{"compound": "amorphous Ga2O3", "system": "Ga atom (bonded to 4 O; 3.90 Å from the defect) at an O vacancy holding two H (charge +2; as one H on metal and a hydroxyl; the missing O was bonded to 3 Ga; nearest metals Ga at 1.8 Å, Ga at 1.9 Å, Ga at 2.3 Å, Ga at 3.0 Å and Ga at 3.7 Å)", "method": "HSE06 on r2SCAN geometries", "remark": "such values missed their lab check; a learned potential made the glass", "C_Q (e²qQ/h) of ⁷¹Ga [MHz]": 19.9}
{"compound": "amorphous oxide of In and Ga in the atomic ratio 1:5", "system": "Ga atom (bonded to 4 O at 1.85 to 1.87 Å), undefected host, quenched structure no. 3", "method": "r2SCAN with semicore states", "remark": "such values missed their lab check; a learned potential made the glass", "C_Q (e²qQ/h) of ⁷¹Ga [MHz]": 27.5}
{"compound": "amorphous oxide of Ga and Zn in the atomic ratio 5:1", "system": "Ga atom (bonded to 4 O; 3.37 Å from the defect) at an O vacancy (charge 0; the missing O was bonded to 3 Ga; nearest metals Ga at 1.5 Å, Ga at 1.7 Å, Ga at 2.4 Å, Ga at 3.1 Å and Ga at 3.4 Å)", "method": "r2SCAN", "remark": "such values missed their lab check; a learned potential made the glass", "C_Q (e²qQ/h) of ⁷¹Ga [MHz]": -14.3, "asymmetry ηQ of the quadrupole coupling tensor": 0.50}
{"compound": "amorphous oxide of In and Ga in the atomic ratio 1:2", "system": "Ga atom (bonded to 5 O; to 4 O without the defect; 3.82 Å from the defect) at interstitial H (charge +1; as a hydroxyl; nearest metals Ga at 2.5 Å, Ga at 2.6 Å, Ga at 2.8 Å, Ga at 2.9 Å and In at 3.1 Å)", "method": "HSE06 on r2SCAN geometries", "remark": "such values missed their lab check; a learned potential made the glass; includes a lasting rearrangement of the glass", "C_Q (e²qQ/h) of ⁷¹Ga [MHz]": -30.5}